Calculated properties

DFT (r2SCAN) run on WSTe [P6_3mc], two-dimensional structure, 1L (remark: doubtful) finished: ionization energy = 4.44 eV
PBEsol+DMFT run on NbVAl6 [P4/mmm] finished: largest lasting moment of a d shell in the paramagnet = 0.145 μB, largest instantaneous moment of a d shell = 1.841 μB
hybrid DFT (HSE06) run on Cs4BeP2 [R-3m], (11-20) slab, thickness t = 12.0 Å finished: calculated band gap = 1.02 eV
DFT (PBEsol) run on AgSn2As3 [Cc], (010) slab, thickness t = 6.4 Å finished: mean distance to the nearest neighbour = 2.558 Å, distance between the film's outermost nuclei = 4.721 Å, shortest distance between two atoms = 2.534 Å
MACE-MPA-0 (machine-learned potential) run on Ba2DySbS6 [Fm-3m] finished: volume = 26.8 Å³ per atom
DFT (r2SCAN) run on Hf4MoPd3 [P4/mmm] finished: lattice constant a = 3.302 Å, lattice constant c = 13.30 Å
DFT (PBEsol) run on SrRhGa [P4/nmm], (100) slab, thickness t = 8.7 Å (remark: doubtful) finished: density of states within about 0.2 eV of the Fermi level = 0.593 states/eV per atom
r2SCAN+rVV10 run on NaRhF6 [Fm-3m], (001) slab, thickness t = 4.2 Å finished: magnetic moment = 0.25 μB per atom
vdW-DF3-opt1 run on SrPtH4 [Immm], (001) slab, thickness t = 3.5 Å finished: ionization energy = 5.99 eV
DFT (LDA) run on c-Zr3N4, Mg substituting for Zr, 1 in every 12 substituted finished: calculated widest gap near the Fermi level = 0.951 eV, calculated gap between filled and empty levels = 0.000 eV; vs measured: undoped Zr3N4 (cubic (c-Zr3N4), I-43d): band gap 1.6 eV
r2SCAN+rVV10 run on Cs2LiYI6 [Fm-3m] finished: calculated widest gap near the Fermi level = 3.421 eV, calculated gap between filled and empty levels = 3.421 eV
r2SCAN+SOC run on BaPdSn [P213], (110) surface, 10.0 Å film finished: density of states within about 0.2 eV of the Fermi level = 0.436 states/eV per atom